Simulation summary

| crystal | system | method | remark | nuclear quadrupole coupling constant C_Q of ¹⁷O [MHz] |
|---|---|---|---|---|
| amorphous InGaZnO₄ generated with a cooling rate of 270 K/ps | O atom (bonded to 1 Ga and 3 Zn; 3.77 Å from the defect) at an O vacancy holding one H (charge -1; as H on metal; the missing O was bonded to 2 In and 2 Ga; nearest metals Ga at 1.8 Å, Ga at 2.3 Å, In at 2.5 Å, Zn at 3.4 Å and In at 3.5 Å) | LAK on r2SCAN geometries | such values missed their lab check; a learned potential made the glass; the structure isn't a minimum in HSE06; it may ionize in a larger cell; metals trap two of the electrons, and in HSE06 such forms are almost never as stable as charge +1; includes a lasting rearrangement of the glass | 1.46 |